DFT results

compound & space group & theory & absorption of a small sphere in water (400 to 700 nm) [μm²/μm³] & absorption of a small sphere in water (700 to 1350 nm) [μm²/μm³] \\
\hline
silver selenide (Ag₅Se) & Cmmm & r²SCAN & 21 & 7.3 \\